Simulation summary

Crystal, Symmetry, Method, Remark, Mixing enthalpy with respect to Cmcm BiF3 and Cmcm SbF3 [meV/atom]
orthorhombic Bi1 F6 Sb1, Amm2, hybrid DFT (HSE06), doubtful: it includes the strain energy of another functional's geometry, 12.62